Computed values

crystal	space group	system	method	result	measured
Na₂Ba₄C₁₂H₇	P3̄m1, trigonal	-	r2SCAN+rVV10	mean surface energy of the equilibrium shape 0.68 J/m²; share of the equilibrium shape on its main form of face 69 %; flatness of the equilibrium shape 4.34; elongation of the equilibrium shape 1; sphericity of the equilibrium shape 0.66; formation energy of a 5 nm particle -0.198 eV per atom	-
WAlC₂	P6₃/mmc, hexagonal	(101̄2) slab	DFT (r2SCAN)	surface energy 1.47 J/m2	-
Cd₃₁CmPTe₂₃S₈	Cm, monoclinic	-	hybrid DFT (HSE06)	calculated least direct gap 1.50 eV	-
Ac₂SiF₂	P3̄m1, trigonal	-	hybrid DFT (HSE06)	calculated band gap 0.73 eV	-
InP	-	(110) slab	DFT (r2SCAN)	adsorption energy of whole CH4 in r2SCAN -0.11 eV	-
Ba7RuBi2	Cmc21	-	r2SCAN+rVV10	formation energy -0.52 eV/atom	-
Co19Ir5	R-3m	-	DFT (r2SCAN)	net magnetic moment 0.00 μB/atom	-
Y₃SiTe₆	C2/m, monoclinic	-	hybrid DFT (HSE06)	calculated band gap 1.69 eV	-
ZrCrGe	Pnma	-	DFT (r2SCAN)	density 6.93 g/cm³; energy above competing phases 23 meV/atom; cohesive energy 4.93 eV/atom; states at Fermi level 0.60 per eV per atom	-
In₃₂Te₁₅S₃₁Cl₂	Cm, monoclinic	-	DFT (r2SCAN)	formation energy -0.65 eV/atom	-
Ba₂Sr₂ZrW₃O₆N₆	C2, monoclinic	-	r2SCAN+rVV10	density 7.87 g/cm³; energy above competing phases 11 meV/atom; cohesive energy 6.42 eV/atom	-
KBTeO₅	Pna2₁, orthorhombic	-	DFT (r2SCAN)	calculated band gap 2.96 eV	-
Al₂₄SnGe₄TcO₄₈	C2, monoclinic	-	DFT (r2SCAN)	density 4.06 g/cm³; energy above competing phases 26 meV/atom; cohesive energy 6.11 eV/atom	-
TlCrGeSeS₃	P2₁/m, monoclinic	-	hybrid DFT (HSE06)	calculated least direct gap 1.81 eV; calculated band gap with spin-orbit coupling 1.31 eV	-
SnTe	P6₃/mmc, hexagonal	(101̄0) slab	r2SCAN+rVV10	work function 4.12 eV	SnTe (Fm-3m): work function = 5.1 eV (8e+20 carriers per cm³, p-type, from Al-Al2O3-SnTe junction, tunnelling)
InGa₂Te₃	C2/m, monoclinic	-	hybrid DFT (HSE06)	calculated least direct gap 1.53 eV	-
Rb₂Ge₂O₃	I2₁3, cubic	-	DFT (r2SCAN)	shear modulus 19 GPa; Young's modulus 48 GPa	-
K₂Ti₂O₅	C2/m, monoclinic	-	DFT (r2SCAN)	volume 17.1 Å³/atom	-
KSr₂LaGe₂Se₂S₆	P1̄, triclinic	(010) slab	r2SCAN+rVV10	ionization energy 6.15 eV	-
CaYAlO₄	Pnma, orthorhombic	-	DFT (r2SCAN)	formation energy -3.53 eV/atom	-
Cs2B4C5N3	R-3m	-	r2SCAN+rVV10	volume 18.2 Å³/atom	-
TiRe₂Si₂	I4/mmm, tetragonal	-	DFT (r2SCAN)	bulk modulus 256 GPa	-
Sc₃ZrAs₄	Pm3̄m, cubic	-	DFT (r2SCAN)	density 5.35 g/cm³; energy above competing phases 3 meV/atom; cohesive energy 5.19 eV/atom; states at Fermi level 0.23 per eV per atom	-
LiUO₂(AsO₄)·4H₂O	P4/n, tetragonal	-	r2SCAN+D4	density 3.62 g/cm³; energy above competing phases -10 meV/atom	-